First-principles data

crystal & symmetry & functional & result \\
\hline
Rb$_{3}$S$_{8}$U$_{3}$Zr & No. 166 & r2SCAN+rVV10 & atomic volume 28.7 A^3/atom \\
CMnPtTi$_{2}$ & No. 123 & DFT-r2SCAN & average net Bader charge per Ti atom 1.60 e; average net Bader charge per Mn atom 0.79 e; average net Bader charge per Pt atom -2.03 e; average net Bader charge per C atom -1.96 e \\
C$_{10}$H$_{13}$NO$_{3}$ & No. 2 & r2SCAN+rVV10 shifted to the HSE06 gap & n (λ = 589 nm, E at 19° to b) 1.52; RI at 589 nm (vibration direction 21° from a) 1.85; RI at 589 nm (20° from the c axis) 2.08 \\
HfRh$_{3}$ & No. 221 & DFT-r2SCAN & wavelength of the dip in R(λ) 510 nm; reflectivity at the dip 34 % \\